Computed values

## NiCo₃Te₄O₄ in I4mm, no. 107
PBEsol results
remark: doubtful: the cell and its end members may not have kept one structure
alloy formation enthalpy from the P4/nmm parent compounds NiTeO and CoTeO: -70.25 meV per atom